compound  space group  method  result
CuZrI₆  C2  r2SCAN+rVV10  electron effective mass at 9° from [101] 5.3 mₑ; b-axis electron effective mass 9.7 mₑ; electron effective mass at 6° from [101̄] 16 mₑ
Tl₃GeTe₃  P1̄  r2SCAN+rVV10  electron effective mass at 22° from [111̄] 0.24 mₑ; electron effective mass in a direction tilted 17 degrees from the c axis 0.54 mₑ; electron effective mass at 12° from [11̄0] 0.81 mₑ
AcIn(PO₄)₂  P3̄  r2SCAN meta-GGA  effective mass of conduction electrons within the a–b plane 0.53 mₑ; me* along c 0.50 mₑ
Cs2SbH  Pnma  r2SCAN+rVV10  b-axis electron effective mass 0.30 mₑ; me* along c 0.36 mₑ; effective electron mass in the a direction 0.45 mₑ